Simulation summary

CH₃CH₂I* → CH₃CHI* + H* on Mo(110) precovered with 1.8 CH₂CHCHCH₂/nm², supercell area of 1.12 nm² / harmonic transition-state theory on rev-vdW-DF2 (remark: this method missed its lab check on clean surfaces' barriers; the layer has a lower arrangement that the search missed; any barrier to entering the layer is left out; only an estimate, as no saddle converged; may be too fast, as any rise to the separated fragments isn't counted; a reactant or product has no intact minimum; further bonds break past the saddle) / log₁₀ of the reaction probability per gas-surface collision at 300 °C, without blocking by the layer 0.0
the reaction Zn(Me-amd)(C2H5)* → Zn(Me-amd)* + C2H5* on Ni(111), Me-amd: N,N'-dimethylacetamidinate / harmonic transition-state theory on r2SCAN+rVV10//rev-vdW-DF2 (remark: the same calculation in rev-vdW-DF2 missed its lab check on barriers; only an estimate, as no saddle converged) / 200 °C forward rate constant, log10(k/s⁻¹) 5.9 / 300 °C forward rate constant, log10(k/s⁻¹) 7.1 / 400 °C forward rate constant, log10(k/s⁻¹) 7.9 / log10 of the site-normalized backward rate constant in s⁻¹ at unit coverages, 300 °C 7.5 / log10 of the probability of reaction per surface impingement from the gas at 300 °C 0.0
indium zinc oxide (amorphous, 1 In per 1 Zn), O atom (bonded to 2 In and 2 Zn; 2.70 Å from the defect) (the lower in shift of 2 such) at an O vacancy with one H 4.6 Å away (charge -1; as H on metal; the missing O was bonded to 3 In and 1 Zn; the metals nearest to the vacant site are In at 1.7 Å, In at 2.3 Å, In at 2.5 Å, In at 2.5 Å and Zn at 3.5 Å) / r²SCAN (remark: not checked against measurements; a learned potential made the glass; it may ionize in a larger cell; metals trap two of the electrons, and in HSE06 such forms are almost never as stable as charge +1; without the cell's charged background, about 0.2 eV higher per unit of positive charge; with the core hole its sign may differ) / initial-state O 1s core-level binding energy shift relative to the O average in the defect-free film -0.02 eV / initial-state O 1s core-level binding energy shift relative to the same atom in the defect-free structure -0.03 eV
ligand redistribution Al(CH₃)₂Cl(g) + SiH₂I₂(g) → Al(CH₃)₂I(g) + SiH₂ClI(g) / r2SCAN-D4//ωB97X-D3(BJ) (remark: not checked against measurements) / enthalpy barrier at 298 K with respect to the free reactants on the singlet potential energy surface 38.1 kJ/mol